formula; theory; calculated widest gap near the Fermi level [eV]; calculated gap between filled and empty levels [eV]
spinel magnesium indium selenide; GW (G0W0 from r2SCAN); 1.913; 1.913